Simulation summary

Co4PtNiAl2 [Cmmm]
functional: MACE-MPA-0 (machine-learned potential)
wavenumber of the lowest-lying optical phonon at the Brillouin zone centre (negative if imaginary): 51.97 cm⁻¹

ordered Hf0.5Ti0.5CrN [Pm, monoclinic]
functional: SevenNet-l3i5 (machine-learned potential)
wavenumber of the lowest-lying optical phonon at the Brillouin zone centre (negative if imaginary): 91.98 cm⁻¹

ScMn2Ga4 [I4/mmm]
functional: HSE06
remark: doubtful
wavenumber of the lowest-lying optical phonon at the Brillouin zone centre (negative if imaginary): 71.30 cm⁻¹

MoFeGa [I4mm, tetragonal]
functional: GGA-PBEsol
remark: doubtful
wavenumber of the lowest-lying optical phonon at the Brillouin zone centre (negative if imaginary): 191.3 cm⁻¹

C8H12N4 [P-1, triclinic]
functional: r²SCAN+D3(BJ)
wavenumber of the lowest-lying optical phonon at the Brillouin zone centre (negative if imaginary): 65.70 cm⁻¹

KBeP [P6_3/mmc, hexagonal]
functional: MACE-MPA-0 (machine-learned potential)
wavenumber of the lowest-lying optical phonon at the Brillouin zone centre (negative if imaginary): 75.00 cm⁻¹

CdB2O4 [Cccm, orthorhombic]
functional: GGA-PBEsol
wavenumber of the lowest-lying optical phonon at the Brillouin zone centre (negative if imaginary): 45.23 cm⁻¹
onset of the high-absorption region (α ≥ 10/μm): 5.037 eV
R(589 nm): 9.688 %
refractive index at a wavelength of 589 nm: 1.904
extinction coefficient k at 589 nm: 0.000
refractive index at a wavelength of 193 nm: 2.089

CoPdSi4 [R-3m]
functional: PET-OMat-S (machine-learned potential)
wavenumber of the lowest-lying optical phonon at the Brillouin zone centre (negative if imaginary): 82.11 cm⁻¹

CuCN2 [P63/mmc]
functional: GGA-PBEsol
wavenumber of the lowest-lying optical phonon at the Brillouin zone centre (negative if imaginary): 63.74 cm⁻¹

SrGaSiH [P3m1], -1.2% biaxial strain in the (10-10) plane
functional: r²SCAN
wavenumber of the lowest-lying optical phonon at the Brillouin zone centre (negative if imaginary): 131.4 cm⁻¹

Sc2Ir3Sn2 [R3m]
functional: MACE-MPA-0 (machine-learned potential)
wavenumber of the lowest-lying optical phonon at the Brillouin zone centre (negative if imaginary): 73.25 cm⁻¹

MgY2SnO6 [P-6m2, hexagonal]
functional: MACE-MPA-0 (machine-learned potential)
wavenumber of the lowest-lying optical phonon at the Brillouin zone centre (negative if imaginary): 77.77 cm⁻¹

FeCu2Al4 [I4/mmm, tetragonal]
functional: MACE-MPA-0 (machine-learned potential)
wavenumber of the lowest-lying optical phonon at the Brillouin zone centre (negative if imaginary): 102.5 cm⁻¹

ordered PbCdS1.5Se0.5 [P4/mmm, tetragonal]
functional: MACE-MPA-0 (machine-learned potential)
wavenumber of the lowest-lying optical phonon at the Brillouin zone centre (negative if imaginary): -67.34 cm⁻¹

ordered In0.5Al0.5Se [P4/mmm, tetragonal]
functional: optPBE-vdW
wavenumber of the lowest-lying optical phonon at the Brillouin zone centre (negative if imaginary): -56.93 cm⁻¹

CaTl2Se2O8 [R-3m, rhombohedral]
functional: SevenNet-0 (machine-learned potential)
wavenumber of the lowest-lying optical phonon at the Brillouin zone centre (negative if imaginary): -53.21 cm⁻¹

CdVO3 [I4/mcm, tetragonal]
functional: MACE-MPA-0 (machine-learned potential)
wavenumber of the lowest-lying optical phonon at the Brillouin zone centre (negative if imaginary): -320.9 cm⁻¹

CClN [I4mm, tetragonal], P = 4 GPa
functional: r²SCAN+D3(BJ)
wavenumber of the lowest-lying optical phonon at the Brillouin zone centre (negative if imaginary): 196.9 cm⁻¹

WMoNi2 [P4/mmm]
functional: GGA-PBEsol
wavenumber of the lowest-lying optical phonon at the Brillouin zone centre (negative if imaginary): 120.0 cm⁻¹

SbRhF6 [R-3, rhombohedral]
functional: SevenNet-l3i5 (machine-learned potential)
wavenumber of the lowest-lying optical phonon at the Brillouin zone centre (negative if imaginary): 97.63 cm⁻¹

Au2N2C2SO [Pm, monoclinic]
functional: rev-vdW-DF2
wavenumber of the lowest-lying optical phonon at the Brillouin zone centre (negative if imaginary): 45.79 cm⁻¹

TiNi2Al [P4/mmm, tetragonal]
functional: PET-OMat-S (machine-learned potential)
wavenumber of the lowest-lying optical phonon at the Brillouin zone centre (negative if imaginary): 142.3 cm⁻¹

C32H22Br2O2 [P-1, triclinic]
functional: r²SCAN+D3(BJ)
wavenumber of the lowest-lying optical phonon at the Brillouin zone centre (negative if imaginary): 23.79 cm⁻¹

MnCuZn6 [Fm-3m]
functional: MACE-MPA-0 (machine-learned potential)
remark: not the ground state
wavenumber of the lowest-lying optical phonon at the Brillouin zone centre (negative if imaginary): 91.36 cm⁻¹

Ti2SiSbTe2 [P-4m2, tetragonal]
functional: LDA
wavenumber of the lowest-lying optical phonon at the Brillouin zone centre (negative if imaginary): 91.44 cm⁻¹

TiWN [P4/nmm, tetragonal]
functional: HSE06
wavenumber of the lowest-lying optical phonon at the Brillouin zone centre (negative if imaginary): 140.2 cm⁻¹

SrZn4Sn [F-43m, cubic]
functional: GGA-PBEsol
wavenumber of the lowest-lying optical phonon at the Brillouin zone centre (negative if imaginary): 67.26 cm⁻¹

Ta3Co3Al2 [R32, rhombohedral]
functional: MACE-MPA-0 (machine-learned potential)
wavenumber of the lowest-lying optical phonon at the Brillouin zone centre (negative if imaginary): 50.62 cm⁻¹

TiAl2Pt [P4/mmm, tetragonal]
functional: PET-OMat-S (machine-learned potential)
wavenumber of the lowest-lying optical phonon at the Brillouin zone centre (negative if imaginary): 126.5 cm⁻¹

ZrSi4C5 [R3m, rhombohedral]
functional: GGA-PBEsol
wavenumber of the lowest-lying optical phonon at the Brillouin zone centre (negative if imaginary): 33.74 cm⁻¹

NaHTe [P21/m]
functional: GGA-PBEsol
wavenumber of the lowest-lying optical phonon at the Brillouin zone centre (negative if imaginary): -135.6 cm⁻¹
ε_∞ (isotropic average): 4.923
direction-averaged n(0): 2.219

Pb4HgS5 [R-3m, rhombohedral]
functional: PET-MAD-S 1.6 (machine-learned potential)
wavenumber of the lowest-lying optical phonon at the Brillouin zone centre (negative if imaginary): 24.98 cm⁻¹